formula, space group, case, method, remark, result
shorted metal-ferroelectric-metal structure of Pca2_1 Hf0.5Zr0.5O2(001) with W(110) as top and bottom electrodes, -, "8 cation planes thick, ordered alloy, bcc W strained to fit the film, abrupt single-domain model, polarization counted from cubic fluorite, with 1 O removed for each outermost cation at its top interface, at the bottom electrode", TASK on r2SCAN+rVV10 geometries, the same calculation in r2SCAN+rVV10 missed its lab check; includes any change in the interface's bonding, change in the electron barrier on polarization switching (pointing away from the electrode minus toward it) -0.64 eV
polar o-ZrO2 co-doped on the cation sublattice with Y (6.25%) and Nb (6.25%), -, "Zr28Y2Nb2O64 SQS (one configuration), (001) film strained biaxially by 0%, collective polarization reversal, o-t-o path", r2SCAN+rVV10, -, volume per cation site (at the transition state) 34.14 Å³; theoretical band gap (at the transition state) 3.8 eV
monoclinic HfO2, P21/c, "B on Hf's site, net spin 2 μB at charge +1 and 1 μB at charge 0", HSE06, it has rearranged away from the named sites; the same atoms are lower as another defect; the host itself traps this carrier about as well, transition level above valence band (+1/0) 0.46 eV; transition level below conduction band (+1/0) 5.26 eV
amorphous In-Ga-Zn oxide (In:Ga:Zn = 2:1:1), -, "O atom (bonded to 2 In and 2 Ga at 1.85 to 2.43 Å), defect-free, quenched sample 7", r2SCAN, such values missed their lab check; a learned potential made the glass, quadrupole coupling C_Q of ¹⁷O -3.32 MHz; field-gradient asymmetry η 0.22
the gas-phase ion-pair formation e⁻ + PdBr2 → PdBr⁺ + Br⁻ + e⁻, -, -, ωB97M-V//ωB97X-D3(BJ), not checked against measurements, thermochemical threshold energy at 0 K 7.60 eV
wurtzite GaN, P63mc, "F on N's site next to F on N's site, in its lowest form at each charge", HSE06, the pair may not be bound; its two charges lie on unlike sites or axes; not checked against measurements, transition level above valence band (+4/+2) 1.33 eV; pressure coefficient of the transition level's height above the valence band (+4/+2) -15 meV/GPa; pressure coefficient of the transition level's depth below the conduction band (+4/+2) 53 meV/GPa
the reaction Al(C2H5)F* → AlF* + C2H5* on Al-terminated Al3Ti(110), -, -, rev-vdW-DF2, this method missed its lab check; the top lies below the separated reactants or products, activation barrier from the adsorbed reactant 0.48 eV
nonstoichiometric wurtzite-type ZnO in which 2.08% of the oxygen positions are left empty and uncompensated, -, "mechanically free, Zn48O47 cell, homogeneous polarity inversion along the layered hexagonal pathway", r2SCAN+rVV10, -, volume per cation site (at the transition state) 22.29 Å³; c/a ratio (at the transition state) 1.310; theoretical band gap (at the transition state) 1.3 eV
reaction Mo(CH2CHCHCH2)3(g) + 16/3 O3(g) → Mo(s) + CH2CHCHCH2(g) + 8 CO2(g) + 6 H2(g), -, -, CCSD(T) with measured sublimation enthalpies, -, reaction enthalpy at 298 K -43.20 eV
Al/Ni-terminated NiAl(110) with one Al atom 2.1 Å below the surface replaced by S, -, -, rev-vdW-DF2, this method missed its lab check on pure metals, "substitution energy (S taken from gaseous H2S minus H2, Al returned to solid Al) 1.94 eV; segregation energy (from the like site 4.2 Å deep, negative if this site is favored) -0.31 eV"
the gas-phase reaction Al(iPr-amd)(C2H5)2 → Al(CH3CH(CH3)NC(CH3)NCHCH3)(C2H5)2 + CH3, -, "iPr-amd: N,N'-diisopropylacetamidinate", ωB97M(2)//PBE0-D3(BJ), not checked against measurements, reaction enthalpy at 298 K 332.0 kJ/mol
otherwise clean AlN(10-10), -, "reaction C2H5* + H* → C2H6(g) (recombinative desorption) at two bonded surface atoms (Al-C2H5 and N-H), 1.23 nm² cell", RPBE//r2SCAN+rVV10, r2SCAN+rVV10 missed its lab check on barriers, activation barrier 1.78 eV; reverse barrier (from the adsorbed products) 0.80 eV
gaseous CClI, -, name: chloroiodomethylene, CCSD(T)//ωB97X-D3(BJ), -, vertical ionization energy 9.22 eV; adiabatic ionization energy 8.61 eV
InGaZnO4 with an amorphous structure, -, "Ga atom (bonded to 5 O; to 4 O without the defect; 2.53 Å from the defect) (the higher in shift of 2 such) at interstitial H (charge -1; as a hydroxyl; nearest metals Ga at 2.5 Å, Ga at 2.5 Å, Ga at 2.8 Å, Ga at 2.9 Å and In at 3.0 Å)", r2SCAN, "not checked against measurements; a learned potential made the glass; metals trap two of the electrons, and in HSE06 such forms are almost never as stable as charge +1; includes a lasting rearrangement of the glass; without the cell's charged background, about 0.2 eV higher per unit of positive charge; with the core hole its sign may differ", initial-state Ga 1s binding-energy shift (relative to its element's mean in the defect-free film) 0.27 eV; initial-state Ga 1s binding-energy shift (relative to the same atom without the defect) -0.11 eV
clean Ru(0001), -, "reaction Ru(tmm)(CO)3 → Ru(tmm)(CO)2* + CO* (Ru(tmm)(CO)3 = tricarbonyl(trimethylenemethane)ruthenium) at a full inhibitor layer of thiophene (bound by thiophene → C4H4S*; 2.5 per nm²), less one molecule per cell,, surface cell area 1.57 nm²", r2SCAN+rVV10, "not checked against measurements; from a constrained structure, not a true saddle; the inhibitors move aside, over an unknown barrier; the top may be a constrained point on the way into the layer", "transition-state energy (relative to the separated reactants) -0.36 eV; shift of the transition-state energy by the inhibitor (inhibited less uninhibited surface, each at its best site) 3.58 eV"
OSG network (SiCOH) of composition Si30C10O55H30 with a third as many CH3 groups as silicon atoms, -, one triplet O2 molecule, r2SCAN+rVV10, "not checked against measurements; the glass is a bond-switching model; the search can miss sites where the gas takes an electron or reacts; in some cells what the saddle joins is unconfirmed, or the top is approximate, as no saddle converged", "barrier to permeation (highest point of the easiest path through the glass, relative to the free gas, median over 5 cells) 0.25 eV; barrier to permeation with zero-point energy (highest point of the easiest path through the glass, relative to the free gas, median over 5 cells) 0.28 eV; barrier to diffusion (highest point of the easiest path through the glass, relative to the lowest site, median over 5 cells) 0.50 eV; barrier to diffusion with zero-point energy (highest point of the easiest path through the glass, relative to the lowest site, median over 5 cells) 0.52 eV"
N2OSi2, Cmc21, "defect pair of Si-site B and a N vacancy, charge -1, spin 1/2, about C1 symmetry, nucleus: Si with 1 O at 1.65 Å, 2 N at 1.74 to 1.77 Å and 1 Si at 2.48 Å, 3.43 Å from the atom with the most spin", HSE06, this charge is never the stable one; the isotropic part lacks core polarization, principal ²⁹Si hyperfine value (smallest in size) -454 MHz; principal ²⁹Si hyperfine value (middle in size) -456 MHz; principal ²⁹Si hyperfine value (largest in size) -514 MHz
polar Pca2₁ phase of Hf0.25Zr0.75O2 with 12.5 cat.% Gd and compensating vacancies on 3.12% of O sites, -, "zero external stress, one Zr21Hf7Gd4O62 SQS supercell, one domain, index 1 for the long axis and 3 for the polar axis, pointing along P relative to fluorite", PBEsol, not checked against measurements; the polar phase is strongly distorted; a more distorted form of the stress-free polar phase is lower; linear only in small strains, elastic constant C44 49 GPa; elastic constant C55 46 GPa; elastic constant C66 60 GPa
polar orthorhombic (Pca21) Hf0.5Zr0.5O2 with Gd on 6.25% of the cation sites and compensating vacancies on 1.56% of the O sites, -, "(001) film at +1% biaxial strain, one quasi-random Hf15Zr15Gd2O63 cell, uniform polarization reversal with oxygen crossing the cation planes, through Pbcm", r2SCAN+rVV10, 4f levels left out, volume per cation site (at the transition state) 33.53 Å³; theoretical band gap (at the transition state) 3.8 eV
Si dangling bond with two C back-bonds and one N back-bond near the nitridated SiO2/4H-SiC(11-20) interface, -, "0.6 Å into the 4H-SiC from interface 1, total charge 0, reaction: Si-H + NH3 → Si-NH2 + H2", r2SCAN + transition-state theory with a kT/h prefactor, one path at one site in one model; not checked against measurements, log10 of the zero-point-corrected forward rate per second (at 125 °C) -31.0; log10 of the zero-point-corrected forward rate per second (at 400 °C) -12.9; log10 of the zero-point-corrected reverse rate per second (at 125 °C) -42.1; log10 of the zero-point-corrected reverse rate per second (at 400 °C) -19.4
amorphous Ga-Zn-O with Ga:Zn = 1:2, -, "O atom (bonded to 4 Zn; 3.42 Å from the defect) at interstitial H (charge +1; as a hydroxyl; nearest metals Zn at 2.5 Å, Zn at 2.5 Å, Zn at 2.7 Å, Zn at 2.9 Å and Zn at 3.2 Å)", LAK on r2SCAN geometries, such values missed their lab check; a learned potential made the glass; includes a lasting rearrangement of the glass, quadrupole coupling C_Q of ¹⁷O 4.62 MHz
"CH3CH2CH3 adsorbed at the Ni-terminated (100) face of δ-Ni2Si, with axes b < a < c", -, -, rev-vdW-DF2, -, C-C bond length within the adsorbate 1.52 Å
O2 adsorbed on bare bixbyite Y2O3(111), -, "coverage 0.52 per nm², intact", r2SCAN+rVV10, -, shortest bond from adsorbate O to surface Y 2.71 Å; largest change in O-O bond length on adsorption 0.021 Å
gas-phase dissociative ionization e⁻ + WOCl4(NCMe) → WCl4(NCMe)⁺ + O + 2 e⁻, -, NCMe: acetonitrile, ωB97M-V//ωB97X-D3(BJ), not checked against measurements, thermochemical threshold energy at 0 K 13.00 eV
Ru(cyclo[CCHCHCHCHCH]) adsorbed on Al-terminated RuAl(100), -, -, rev-vdW-DF2, this method missed its lab check, "formation energy (against Ru(s), CH4(g) and H2(g)) 6.80 eV"
Se on Pd's site in free-standing monolayer PdSe2 (pentagonal), -, -, HSE06, a hybrid suits the metal reservoir poorly; not checked against measurements, formation energy when neutral (from solid Se and fcc Pd) 1.88 eV; formation energy when neutral (Se-rich) 0.57 eV; formation energy when neutral (Pd-rich) 2.53 eV
transition state of the gas-phase silylation WH2Cp2 + SiH4 → WH2(SiH3)Cp + CpH, -, on the S = 1 surface, ωB97X-D3(BJ), -, magnitude of the imaginary frequency 622 cm-1; W-H distance (additional bond between the two reactants) 1.76 Å; W-H Mayer bond order (additional bond between the two reactants) 0.46; H-Si distance (additional bond between the two reactants) 2.01 Å; H-Si Mayer bond order (additional bond between the two reactants) 0.22; total Hirshfeld charge on the first reactant's atoms 0.14 e
HF adsorbate on Co(0001), -, -, rev-vdW-DF2, -, zero-point energy change on adsorption 0.01 eV; net Bader charge on the adsorbate -0.09 e; work function change on adsorption (one adsorbate per 0.85 nm²) 0.73 eV; highest harmonic wavenumber of the adsorbate 3525 cm-1
transition state of the gas-phase ligand exchange Ru(EtCp)(dmpd) + AlH3 → RuH(dmpd) + AlH2(EtCp), -, "singlet path, step 1 of 2; dmpd: 2,4-dimethylpentadienyl", ωB97X-D3(BJ), -, Al-C distance (bond that the reaction forms) 2.22 Å; Al-C Mayer bond order (bond that the reaction forms) 0.48
gas-phase ion-pair formation e⁻ + MoCl5(SMe2) → MoCl5⁻ + Me2S⁺ + e⁻, -, -, r2SCAN-D4//ωB97X-D3(BJ), not checked against measurements, thermochemical threshold energy at 0 K 5.35 eV
β-phase Si3N4(0001) with surface group densities of 6.0 nm⁻² (NH2) and 6.0 nm⁻² (NH), -, "reaction N-BCl2* + N2H4 → N-BCl(NHNH2)* + HCl (co-reactant's ligand exchange; following N-H* + BCl3 → N-BCl2* + HCl; the grafted B is bonded to one NH of the surface), 1.50 nm² supercell", r2SCAN+rVV10, -, Bader charge of the reacting B atom at the transition state 2.22 e; Bader charge of the reacting Cl atom at the transition state -0.77 e; Bader charge of the reacting N atom at the transition state -1.04 e; Bader charge of the reacting H atom at the transition state 0.49 e
polar Pca2₁ phase of HfO2 with 6.25 cat.% Ca and compensating vacancies on 3.12% of O sites, -, "unstressed, one Hf30Ca2O62 SQS, uniform polarization inversion, polar → tetragonal → reversed polar", r2SCAN+rVV10, the tetragonal structure is distorted, mean travel of the anions relative to the cations 0.495 Å; effective charge of an anion over its travel -1.94 e